Simulation summary

Task: estimate the HSE06 result for Pt on Sr's site in Aurivillius-phase SrBi2Ta2O9 (Cmc21) (remark: this charge state isn't settled).
Answer: Pt–O nearest-neighbour bond length for charge +4 1.97 Å and off-center displacement of Pt (charge state +4) 1.01 Å

Q: What does r2SCAN give for Pt_Zr in zircon-type ZrSiO₄ (remark: this charge state isn't settled)?
A: The Pt–O nearest-neighbour bond length for charge +1 is 1.99 Å, the off-center displacement of Pt (charge state +1) is 0.44 Å, the Pt–O nearest-neighbour bond length for charge 0 is 1.99 Å, the off-center displacement of Pt (charge state 0) is 0.45 Å, the Pt–O nearest-neighbour bond length for charge -1 is 2.04 Å and the off-center displacement of Pt (charge state -1) is 0.39 Å.

Task: estimate the DD-RSH-CAM result for Pt_Li in ferroelectric lithium tantalate.
Answer: Pt–O nearest-neighbour bond length for charge +6 1.94 Å, off-center displacement of Pt (charge state +6) 0.39 Å, Pt–O nearest-neighbour bond length for charge +5 1.94 Å, off-center displacement of Pt (charge state +5) 0.36 Å, Pt–O nearest-neighbour bond length for charge +4 1.95 Å and off-center displacement of Pt (charge state +4) 0.34 Å

Task: estimate the r2SCAN result for Ptᵢ in cubic lanthanum(III) oxide.
Answer: Pt–O nearest-neighbour bond length for charge +4 2.08 Å, Pt–O nearest-neighbour bond length for charge +2 2.09 Å and Pt–O nearest-neighbour bond length for charge 0 2.01 Å

Q: What does r2SCAN give for Pt_Mg in ordered Mg₀.₅Zn₀.₅O (Pmc2₁, no. 26) (an ordered alloy)?
A: The Pt–O nearest-neighbour bond length for charge -2 is 2.06 Å and the off-center displacement of Pt (charge state -2) is 0.93 Å.